Calculated properties

With rev-vdW-DF2, we obtain for the surface reaction RhF₅* → RhF₄* + F* on the Si-terminated MnP-type RhSi(011) surface (axes b < a < c) (remark: the saddle is mainly another motion than the bond's breaking; further bonds break past the saddle) a Rh-F separation at the saddle point for the dissociating bond of 2.19 Å, an absolute value of the transition-state imaginary frequency, frozen slab of 32 cm-1, a Q_ads^TS (Bader, net) of -2.06 e and a zero-point energy correction to the forward activation energy of -0.01 eV.